First-principles data

We ran RPBE on a sheet of RuNiCl6 (ε_biax = +0.5% in plane) and found that its EA is 5.77 eV.
We ran rigid-ion Morse (force field) on ordered Mg0.5Zn0.5O (R-3m) (uniaxial ε_[0001] = -3%, ε⊥ = 0) and found that its strain energy is 8.895 meV atom⁻¹ and its applied uniaxial stress (σ > 0 for tension) is -10.38 GPa.
When a sheet of ReSSe (same cell size and shape as WSSe) is calculated with PBE+SOC (remark: doubtful), the work function Φ is 4.32 eV.
When Al2CS (R3m) is calculated with GGA-PBEsol, the average electron effective mass is 0.31 mₑ.